Simulation summary

Ti6AlIn2N3 (C2/m); DFT-LDA (remark: doubtful: it includes the strain energy of another functional's geometry); energy relative to the composition-weighted average of Ti2InN and Ti2AlN in their R-3m forms: 2.423 meV per atom